Simulation summary

Q: What does transition-state theory on optB88-vdW//r2SCAN+rVV10 (no better than guessing on published processes) give for the initial uptake of MoCl5 after the inhibitor 3-hexyne (100 Pa; a layer with a one-molecule gap in each cell wherever it stays) on bare Mo(110) vs. AlN(0001) with θ(NH₂) = 0.75 and θ(NH₃) = 0.25 per top Al atom (precursor pressure of 10 Pa) (remark: r2SCAN+rVV10 missed its lab check on sticking probabilities; first steps on ideal surfaces, not a film's selectivity; this approach missed its lab check on selectivity; uptake on AlN may be too low; uptake on Mo(110) may be too high)?
A: The log10 of the relative uptake rate on Mo(110) versus AlN at 250 °C is 2.9, the log10 of the relative uptake rate on Mo(110) versus AlN at 400 °C is 3.4 and the log10 of the relative uptake rate on Mo(110) versus AlN at 550 °C is 3.6.